Simulation summary

Sc6Sb5Se (C2/m) by r2SCAN+rVV10 => volumetric mass density 5.45 g/cc, E_compound − E_competing phases 2 meV atom⁻¹, cohesive energy (E_coh) 4.75 eV/atom, Fermi-level density of states 0.23 per eV per atom
DyPt4In4 (P63/mmc) by r²SCAN => volumetric mass density 12.88 g/cc, E_compound − E_competing phases -5 meV atom⁻¹, Fermi-level density of states 0.36 per eV per atom
BaCs4I6 (R-3c) by r2SCAN+rVV10 => volumetric mass density 4.12 g/cc, E_compound − E_competing phases 34 meV atom⁻¹, cohesive energy (E_coh) 3.13 eV/atom
HfZr7N8 (Fm-3m) by r²SCAN => volumetric mass density 8.04 g/cc, E_compound − E_competing phases 25 meV atom⁻¹, cohesive energy (E_coh) 7.21 eV/atom, Fermi-level density of states 0.31 per eV per atom